Simulation summary

crystal	symmetry	system	method	remark	result
surface reaction C₂H₅_ads → C₂H₄_ads + H_ads on tetragonal MoSi₂(110) terminated by both Mo and Si atoms	-	-	RPBE//rev-vdW-DF2	-	energy barrier for the surface reaction from the adsorbed initial state 0.74 eV
additional N atom in a-Ta₇₅Si₂₅	-	in one cell, at the highest saddle of the easiest endless path, with nearby atoms Ta 1.93, Ta 1.95, Ta 2.03, Ta 2.38 Å away, without zero-point energy	r²SCAN	not checked against measurements; for H in metallic glasses such barriers are mostly above the measured ones; a learned potential made the glass	per-atom activation energy of the permeation coefficient with N₂ gas as the reference state -0.20 eV; activation energy of the diffusion coefficient 2.66 eV
gas-phase reaction Ti(NH₂)₃Br + NH₃ → Ti(NH₂)₄ + HBr	-	-	PW6B95-D3(BJ)//ωB97X-D3(BJ)	the same calculation in ωB97M-V missed its lab check on transition metals' reaction enthalpies	ΔrH(298 K) 106.5 kJ mol⁻¹
CoCl₂(101̄4) with a single CoCl₂ unit added	-	reaction Co(NMe3)2* + 2 Cl* → CoCl2(NMe3)2(g) at the added Co atom (originally bonded to 4 Cl), 1.49 nm² cell	HSE06-D3(BJ)//r2SCAN+rVV10	not checked against measurements	desorption energy of the etching product 1.36 eV
surface reaction Rh(hfac)(CO)₂* -> Rh(hfac)(CO)* + CO* over the (111) facet of Rh precovered with 11.4 Al per nm²	-	1.57 nm² cell, hfac: hexafluoroacetylacetonate	r2SCAN+rVV10//rev-vdW-DF2	the same calculation in rev-vdW-DF2 missed its lab check on clean surfaces' barriers; the layer has a lower arrangement that the search missed; the surface itself rearranges; the search may have missed a lower arrangement of the layer; the slab's lower magnetic state isn't used; it binds differently on the clean surface	coverage-induced shift of the transition-state energy from its clean-surface value, both relative to the gas phase -1.79 eV
wurtzite GaN	P63mc	Be on Ga's site next to Be on Ga's site, charge -1, spin 1/2, about Cs symmetry, nucleus: N with 1 Be at 1.77 Å and 2 Ga at 1.94 Å, with the most spin	r2SCAN on HSE06 geometries	in a test radical the isotropic part was over 25% off the all-electron value	isotropic hyperfine parameter A_iso of ¹⁴N 51.4 MHz; ¹⁴N dipolar HFCC A_dip (A∥ = A_iso + 2A_dip) 36.5 MHz
a-GaZnO (Ga:Zn = 1:5)	-	O atom (bonded to 1 Ga and 2 Zn; to 1 Ga and 3 Zn without the defect; 3.72 Å from the defect) at an O vacancy holding two H (charge 0; as two H on metals; the missing O was bonded to 4 Zn; nearest metals Zn at 1.6 Å, Zn at 2.1 Å, Zn at 2.1 Å, Zn at 2.7 Å and Zn at 3.5 Å)	HSE06 on r2SCAN geometries	such values missed their lab check; a learned potential made the glass; includes a lasting rearrangement of the glass	oxygen-17 quadrupolar coupling C_Q 3.32 MHz
Br-covered NiAl(110) (4.3 Br/nm² on the terrace)	-	etch step *NiBr + *Br → NiBr2(g) (the Ni is an adatom, and takes Br from the terrace), 0.92 nm² cell	RPBE//r2SCAN+rVV10	not checked against measurements; the open-shell product is less sure	overall activation energy with desorption included, taken as the largest climb from any state to a later one 1.67 eV
alpha-quartz SiO2	P3221	C on O's site next to P on Si's site, net spin 1 μB at charge +2 and 2 μB at charge +1, in a metastable form at charge +1	HISS	one charge is never the lowest (negative U); it has rearranged away from the named sites; a lower electronic state was found; the pair isn't bound at some charges; such values missed their lab check	Eem^vert (e⁻ capture, initial q = +2) 1.55 eV; E_opt (vertical), electron photoionization to the conduction band from charge +1 7.03 eV; vertical photoluminescence energy for hole capture at charge +1 1.95 eV; E_opt (vertical), hole photoionization to the valence band from charge +2 7.42 eV
β-Si3N4	P63/m	Ge on Si's site next to interstitial H, net spin 0 μB at charge +1 and 1 μB at charge 0	HSE06	it has rearranged away from the named sites; one charge is never the lowest (negative U); one vibration describes it poorly; such barriers missed their lab check, and real ones can be far lower	height of the crossing point above the initial-state minimum in the configuration coordinate diagram, hole capture at q = 0 0.18 eV
monoclinic (P21/c) Hf0.5Zr0.5O2 with Al on 6.25% of the cation sites and H on 3.12% of the anion sites	-	stress-free, one quasi-random Hf15Zr15Al2O62H2 cell	LDA	not checked against measurements	⟨ε∞⟩ 5.07
W-site-doped 2H-WSe₂ (P63/mmc) with an atomic ratio Tc/(W + Tc) of 4.17% (6.7×10²⁰ cm⁻³)	-	bulk layered crystal, periodic array of neutral dopants, at the undoped r2SCAN+rVV10 lattice, site symmetry mm2, no spin-orbit coupling	r2SCAN on r2SCAN+rVV10 geometries	not checked against measurements; another form is close in energy, and other methods may prefer it; one dopant per cell can't show mixed charge states	free-carrier-to-dopant ratio n_free/N_dop (carriers in host bands) 0.00